First-principles data

Q: What does r2SCAN+D3(BJ) give for ZnGeO₃ (zinc metagermanate) (R3m)?
A: The density of states within about 0.2 eV of the Fermi level is 0.128 states/eV per atom.

Q: What does r2SCAN meta-GGA give for Cu₃In₃N₂Bi₂ (P4mm)?
A: The density of states within about 0.2 eV of the Fermi level is 0.404 states/eV per atom.

Q: What does DFT (PBE) give for ordered PtIn₁.₅Ga₀.₅ (P4̄m2)?
A: The density of states within about 0.2 eV of the Fermi level is 0.410 states/eV per atom.

Task: estimate the DFT (PBEsol) result for NiTeSe (P3m1).
Answer: density of states within about 0.2 eV of the Fermi level 0.482 states/eV per atom and mean Fermi velocity 5.646 10⁵ m/s

Task: estimate the DFT (PBE) result for Ti₂HgC₂ (P4mm) (ε_[110] = +1.5%, uniaxial).
Answer: density of states within about 0.2 eV of the Fermi level 0.309 states/eV per atom, energy relative to the unstrained cell 2.651 meV/atom and uniaxial stress, positive in tension 3.300 GPa

Task: estimate the DFT-LDA result for Au₄AgIn₂Sn (Pmm2).
Answer: density of states within about 0.2 eV of the Fermi level 0.330 states/eV per atom

Q: What does DFT (PBEsol) give for MnP-type nickel germanide (+1.6% equibiaxial strain in (001))?
A: The density of states within about 0.2 eV of the Fermi level is 0.286 states/eV per atom.

Q: What does PW91 give for Nb₂SnS (Imm2)?
A: The density of states within about 0.2 eV of the Fermi level is 0.421 states/eV per atom and the mean Fermi velocity is 3.407 10⁵ m/s.

Q: What does DFT (PBEsol) give for WNb3Mo2C3 (P3m1)?
A: The density of states within about 0.2 eV of the Fermi level is 0.375 states/eV per atom.

Q: What does rev-vdW-DF2 give for Cu2PbSnSe5 (P3m1)?
A: The density of states within about 0.2 eV of the Fermi level is 0.635 states/eV per atom.

Task: estimate the rev-vdW-DF2 result for Ge₂Ti₂Te₅ (P3̄m1) (ε_[112̄0] = +1%, uniaxial).
Answer: density of states within about 0.2 eV of the Fermi level 0.745 states/eV per atom, energy relative to the unstrained cell 0.536 meV/atom and uniaxial stress, positive in tension 0.580 GPa

Q: What does DFT (PBE) give for Pt₃Zn₃Sn₂ (Pmm2)?
A: The density of states within about 0.2 eV of the Fermi level is 0.344 states/eV per atom.

Q: What does BLYP give for Pb₃Ge₅ (Cm) (keeping the Sn₃Ge₅ lattice)?
A: The density of states within about 0.2 eV of the Fermi level is 0.505 states/eV per atom.

Q: What does DFT (PBEsol) give for AgNiCuBi (P3m1) (keeping the AgAuCuBi lattice)?
A: The density of states within about 0.2 eV of the Fermi level is 0.488 states/eV per atom.

Task: estimate the AM05 result for SiC (silicon carbide) (R3m).
Answer: density of states within about 0.2 eV of the Fermi level 0.140 states/eV per atom

Q: What does r2SCAN meta-GGA give for B2 TiCo (Pm3̄m)?
A: The density of states within about 0.2 eV of the Fermi level is 0.547 states/eV per atom, the mean Fermi velocity is 4.340 10⁵ m/s, the spin polarisation near the Fermi level is 65.93 % and the largest spin moment on one atom is 1.489 μB.

Task: estimate the DFT (PBE) result for Ru₃Nb₂N₅ (R3̄m) (keeping the Ti₃Nb₂N₅ lattice) (remark: doubtful).
Answer: density of states within about 0.2 eV of the Fermi level 0.523 states/eV per atom and largest spin moment on one atom 1.237 μB

Q: What does LDA (VWN) give for rock-salt neodymium monoselenide?
A: The density of states within about 0.2 eV of the Fermi level is 5.912 states/eV per atom, the mean Fermi velocity is 0.445 10⁵ m/s, the spin polarisation near the Fermi level is 95.34 % and the largest spin moment on one atom is 3.494 μB.
As measured, it has an ordered moment of 1.57 μB (cubic, for Nd, 4.2 K).

Task: estimate the DFT-LDA result for a sheet of Lu₂CNIBr.
Answer: density of states within about 0.2 eV of the Fermi level 0.162 states/eV per atom

Task: estimate the DFT (PBEsol) result for infinite-layer CaCoO₂ (P4/mmm) (ε_[100] = -1%, uniaxial).
Answer: density of states within about 0.2 eV of the Fermi level 0.733 states/eV per atom, mean Fermi velocity 2.842 10⁵ m/s, spin polarisation near the Fermi level -73.76 %, largest spin moment on one atom 1.718 μB, energy relative to the unstrained cell 0.664 meV/atom and uniaxial stress, positive in tension -2.128 GPa

Q: What does DFT (PBEsol) give for beta-tin germanium (I4₁/amd)?
A: The density of states within about 0.2 eV of the Fermi level is 0.390 states/eV per atom and the mean Fermi velocity is 13.80 10⁵ m/s.

Q: What does r2SCAN meta-GGA give for InPbS (R3̄m) (at 1 gigapascals)?
A: The density of states within about 0.2 eV of the Fermi level is 0.534 states/eV per atom.

Task: estimate the DFT (PBEsol) result for LiCu₃ (I4/mmm).
Answer: density of states within about 0.2 eV of the Fermi level 0.299 states/eV per atom and mean Fermi velocity 8.904 10⁵ m/s

Task: estimate the DFT (PBE) result for ordered GaAs₀.₅Sb₀.₅ (R3m) (ε_[0001] = +1.5%, uniaxial).
Answer: density of states within about 0.2 eV of the Fermi level 0.023 states/eV per atom